{"formula": "Ga4Al3N3As4", "sg": "Imm2", "case": "+3% biaxial strain in the (010) plane", "xc": "r²SCAN0", "calculated band gap [eV]": 1.0}
{"formula": "TiRu5Al4", "sg": "P4/mmm", "case": "at 10 GPa", "xc": "HSEsol", "calculated band gap [eV]": 0.0}
{"formula": "Ti2Fe2Ir2SnAl", "sg": "P-4m2", "case": "-3% uniaxial strain along [110]", "xc": "HISS", "remark": "doubtful: the cells may be in different spin or electronic states, so their differences needn't come from the stated change", "largest spin moment on one atom [μB]": 0.930, "energy relative to the unstrained cell [meV/atom]": 9.310, "uniaxial stress, positive in tension [GPa]": -10.97}
{"formula": "HfZr2CrC4", "sg": "P1", "case": "Cm order", "xc": "GGA-PBEsol", "volume [Å³ per atom]": 12}
{"formula": "CoNi3Si4", "sg": "R3", "case": "+3% biaxial strain in the (11-20) plane, other dimensions held", "xc": "BEEF-vdW", "density of states within about 0.2 eV of the Fermi level [states/eV per atom]": 0.348}
{"formula": "In2GeS4", "sg": "I-4m2", "case": "at 2 GPa", "xc": "r²SCAN", "density of states within about 0.2 eV of the Fermi level [states/eV per atom]": 0.127}
{"formula": "Y3GeC", "sg": "Pm-3m", "xc": "rSCAN", "density of states within about 0.2 eV of the Fermi level [states/eV per atom]": 0.422}
{"formula": "ZnNi5", "sg": "P-62m", "xc": "PET-OMat-S (machine-learned potential)", "lowest optical phonon at the zone centre (negative if imaginary) [cm⁻¹]": 126.8}
{"formula": "Sr3NiO4", "sg": "Pm-3m", "xc": "LC-ωPBE", "remark": "not the ground state", "net magnetic moment [μB per atom]": 0.2}
{"formula": "NiIrGe2", "sg": "P21/m", "xc": "DFT-LDA", "remark": "doubtful: it includes the strain energy of another functional's geometry", "formation energy [eV per atom]": -0.2}
{"formula": "Pb4CdS3Se2", "sg": "I4/mmm", "case": "+2.4% uniaxial strain along [001], other dimensions held", "xc": "HSE", "mean distance to the nearest neighbour [Å]": 2.746, "shortest distance from Se to its first shell of neighbours [Å]": 2.689, "longest distance from Se to its first shell of neighbours [Å]": 3.496}
{"formula": "Cs2BaCd2S4", "sg": "C2/m", "xc": "ωB97X", "calculated band gap [eV]": 7.3}
{"formula": "Mn2CoPt", "sg": "Cmmm", "case": "on the lattice of Mn2CoNi", "xc": "DFT-LDA", "remark": "doubtful", "largest spin moment on one atom [μB]": 0.000}
{"formula": "Co2NiAgAl4", "sg": "Pmm2", "xc": "optB88-vdW", "density of states within about 0.2 eV of the Fermi level [states/eV per atom]": 0.452, "largest spin moment on one atom [μB]": 0.000}
{"formula": "TiCoP", "sg": "F-43m", "xc": "SCAN", "mean electron effective mass [electron masses]": 2.58}
{"formula": "Sr2Bi2O2S3", "sg": "C2/m", "xc": "r²SCAN", "calculated band gap [eV]": 1.8}
{"formula": "C12H10CuN12", "sg": "P-1", "case": "+1.5% biaxial strain in the (001) plane, other dimensions held", "xc": "r²SCAN+D4", "net magnetic moment [μB per atom]": 0.0}
{"formula": "SnGe2Si5", "sg": "Pmm2", "xc": "PBE0", "calculated band gap [eV]": 1.5}
{"formula": "Ba2Ag4Sn3Pb", "sg": "P-4m2", "xc": "GAM", "density of states within about 0.2 eV of the Fermi level [states/eV per atom]": 0.696}
{"formula": "Ta2Fe3Co", "sg": "R-3m", "case": "spins 120° order", "xc": "DFT-LDA", "density of states within about 0.2 eV of the Fermi level [states/eV per atom]": 1.509, "largest spin moment on one atom [μB]": 0.170, "energy relative to the parallel start [meV per Fe atom]": 24.19}
{"formula": "Ti4CrFe3", "sg": "P4/mmm", "xc": "WC", "calculated band gap [eV]": 0.0}
{"formula": "Pt3PdNi4", "sg": "Pmm2", "xc": "EAM (force field)", "shear modulus (Hill average) [GPa]": 54.78, "Young's modulus (Hill average) [GPa]": 151.0, "Poisson's ratio (Hill average)": 0.379, "longitudinal speed of sound in a polycrystal [km/s]": 4.314, "transverse speed of sound in a polycrystal [km/s]": 1.907, "elastic Debye temperature [K]": 274.2}
{"formula": "InB3P4", "sg": "P-4m2", "xc": "MACE-MPA-0 (machine-learned potential)", "shear modulus (Hill average) [GPa]": 41.51, "Young's modulus (Hill average) [GPa]": 110.3, "elastic constant C11 [GPa]": 188.0, "elastic constant C12 [GPa]": 36.27, "elastic constant C13 [GPa]": 87.96, "elastic constant C33 [GPa]": 174.8}
{"formula": "C22H15F2O6P", "sg": "P1", "xc": "DD-RSH-CAM", "calculated smallest direct gap [eV]": 6.404}